crystal & symmetry & theory & mean bond length between the Ta site and its 10 nearest neighbours [Å] \\
\hline
W2Ta2Ge3Si5 & Pm & DFT (PBEsol) & 2.677 \\
MoTa$_2$GeSi$_5$ & Cm & DFT (PBEsol) & 2.683 \\
TaNi$_6$Ir$_2$Si$_3$ & Pm & r2SCAN meta-GGA & 2.573 \\
TaZrSi$_4$ & C2/m & r2SCAN meta-GGA & 2.741 \\